Simulation summary

Formula & Symmetry & System & Functional & Remark & Result & expt. \\
\hline
KSrSb & P4/nmm & on the lattice of KCaSb & HSE06 & - & calculated minimum direct band gap 2.063 eV; median ħω of optical transitions 4.185 eV & - \\
As2Bi4Se3 & #164 & - & B3LYP & - & calculated minimum direct band gap 1.212 eV & - \\
cadmium hafnate & #148 & - & r²SCAN+D3(BJ) & - & calculated minimum direct band gap 3.769 eV & - \\
Cl4Cs2I2Te & #139 & P = 1.5 GPa & DD-RSH-CAM & - & calculated minimum direct band gap 3.003 eV & - \\
Br2ClNbO & #5 & - & HSE06+D3(BJ) & - & calculated minimum direct band gap 3.212 eV & - \\
ordered Na0.5Li0.5ScTe2 & #82 & fixed NaLiGa2Te4 cell & LDA & - & calculated minimum direct band gap 1.944 eV & - \\
Cd3InAlS6 & R3m & on the lattice of Zn3InAlS6 & GW (G₀W₀@HSE06) & - & calculated minimum direct band gap 1.049 eV & - \\
La2MgO6Si & #148 & - & AM05 & - & calculated minimum direct band gap 4.069 eV & - \\
Si5Sn & #44 & - & evGW0@PBEsol & - & calculated minimum direct band gap 1.062 eV & - \\
Cd2Hg2ZnS5 & I-4m2 & -1.5% biaxial strain in the (001) plane & r²SCAN+rVV10 & - & calculated minimum direct band gap 0.841 eV & - \\
IORb3 & #221 & - & HSE06 & - & calculated minimum direct band gap 1.669 eV; harmonic average of the effective mass of holes over crystal directions 1.183 m0 & - \\
KNaTe & #216 & - & HSE12s & - & calculated minimum direct band gap 2.795 eV & - \\
Ag2HgS3SiTe & #8 & - & HSE06 & - & calculated minimum direct band gap 1.376 eV & - \\
ordered GaTe0.5S0.5 & #164 & - & LDA & - & calculated minimum direct band gap 0.561 eV & - \\
MgPb2Se4Sn & #10 & fixed Pb2CdSnSe4 cell & HSE06 & - & calculated minimum direct band gap 0.276 eV & - \\
Te2Se & R3m & - & GLLB-SC & - & calculated minimum direct band gap 1.052 eV & - \\
AgAl2C2Cl8CuO2 & #1 & +1.5% uniaxial deformation along [010], cell otherwise fixed & HSE06+D3(BJ) & - & calculated minimum direct band gap 5.474 eV & - \\
NOSe2 & #2 & - & M08-SO & - & calculated minimum direct band gap 4.415 eV & - \\
AgGa4InS4Se4 & #111 & shear strain of +2.25% between the [110] and [001] directions & SCAN0 & - & calculated minimum direct band gap 2.498 eV & - \\
CaH6LuNa & #174 & -1% (0001) biaxial strain & r²SCANh & - & calculated minimum direct band gap 4.803 eV & - \\
zinc germanium arsenide & #122 & fixed ZnGeP2 cell & r²SCAN & - & calculated minimum direct band gap 1.195 eV & unstrained ZnGeAs2 (chalcopyrite, I-42d): band gap = 1.15 eV (at Γ) \\
TaRuAs & F-43m & - & HSE03 & - & calculated minimum direct band gap 1.549 eV & - \\
yttrium orthoaluminate & #167 & - & HSE06 & - & calculated minimum direct band gap 6.868 eV & - \\
Cu2GeMgTe4 & #121 & fixed MgCu2SiTe4 cell & TPSSh & doubtful & calculated minimum direct band gap 0.819 eV & - \\
Pb3Sn3SeS5 & Cm & +1.5% biaxial strain in the (100) plane, other dimensions held & PBEsol & - & calculated minimum direct band gap 0.664 eV & - \\
AlF6La & #225 & - & DD-RSH-CAM & - & calculated minimum direct band gap 14.07 eV & - \\
Ag2Bi2O2SSe & #99 & - & HSE06 & - & calculated minimum direct band gap 1.583 eV & - \\
Ca2IN & #194 & - & HISS & - & calculated minimum direct band gap 4.008 eV & - \\
CdFI2Tl & #11 & fixed TlCdFBr2 cell & HSE06 & - & calculated minimum direct band gap 3.316 eV & - \\
HfZr2SiO8 & I-42m & at 10 GPa & AM05 & - & calculated minimum direct band gap 4.470 eV & - \\
CaKSb & #194 & - & mBEEF & - & calculated minimum direct band gap 1.451 eV & - \\
AlGaN3Sc & #107 & P = 7.5 GPa & PBEsol & - & calculated minimum direct band gap 0.655 eV & - \\